Calculated properties

When orthorhombic Be$_{2}$LaB$_{2}$O$_{6}$F (space group Pmn2$_{1}$) is calculated with r2SCAN+rVV10, the E$_{f}$ is -3.16 eV/atom.